{"compound": "monoclinic PbHg₂S₃", "space_group": "Cc", "method": "PBE0", "remark": "doubtful: it relaxed to a cell whose proportions differ from the given one's by over 8%", "calculated electronic band gap [eV]": 2.56}
{"compound": "rhombohedral Bi₂N", "space_group": "R3̄m", "method": "HISS", "calculated electronic band gap [eV]": 0.00}